Computed values

| crystal | system | method | remark | migration energy for exchange with a neighbouring Mo vacancy [eV] |
|---|---|---|---|---|
| P substituted at the Mo position in non-crystalline MoN | average over sites | RPBE on r2SCAN geometries | not checked against measurements; a learned potential made the glass; some hops don't start from their lowest state; some hops end in hardly any well; sites were chosen for an easy hop of the host's atom | 1.04 |
| Sb substituted at the Mo position in non-crystalline Mo2C | average over sites | DFT (r2SCAN) | not checked against measurements; a learned potential made the glass; only 2 sites gave a value; sites were chosen for an easy hop of the host's atom | 0.64 |
| Bi substituted at the Mo position in non-crystalline Mo2C | average over sites | RPBE on r2SCAN geometries | not checked against measurements; a learned potential made the glass; some hops end in hardly any well; only 2 sites gave a value; sites were chosen for an easy hop of the host's atom | 0.57 |
| P on Mo's site in amorphous Mo2C | mean over sites | DFT (r2SCAN) | not checked against measurements; a learned potential made the glass; some hops end in hardly any well; some hops don't start from their lowest state; sites were chosen for an easy hop of the host's atom | 1.00 |